AlCo6Si (No. 123), neutral Co vacancy (next to 8 Co and 4 Si), 32-atom simulation cell by DFT-PBEsol => density of states N(E) averaged over approximately EF ± 0.4 eV 1.285 states/eV per atom, spin polarisation of the electronic states near the Fermi level -56.22 %, net μ_spin per cell 24.55 Bohr magnetons, largest atomic spin magnetic moment 1.615 Bohr magnetons
ordered Ba0.5Sr0.5Au2, film, in (100) orientation,, ~7 Å slab cut parallel to {11-20} of the hexagonal parent structure, with Cu occupying the outermost Au sites by DFT-r2SCAN => WF 2.92 eV
ordered PbSe0.375Te0.625 (No. 10), neutral Pb vacancy (site 3 of 5), 32-atom simulation cell by DFT-r2SCAN => calculated width of the largest electronic gap close to EF 0.922 eV, calculated energy gap between occupied and unoccupied states 0.000 eV
ordered Si0.5Sn0.5 (10-10) surface (No. 164), 7.3-Å-thick slab passivated with hydrogen by DFT-HSE06 => calculated E_gap 1.59 eV
Au2CaSiS4 (No. 23) by PET-OMAD-S (machine-learned potential) => volume per atom 22.1 Å3/atom
La2Ir3PtSn4 (P-4m2), neutral La vacancy, 30-atom cell by r2SCAN+SOC => density of states N(E) averaged over approximately EF ± 0.4 eV 0.625 states/eV per atom
Ti2TaRuAl4 (Pmm2) by HSE03 => density of states N(E) averaged over approximately EF ± 0.4 eV 0.528 states/eV per atom
geikielite (magnesium titanate) (No. 148), In-on-Mg substitution, 1 out of 8 by DFT-PBEsol => ΔE_sub 4.11 eV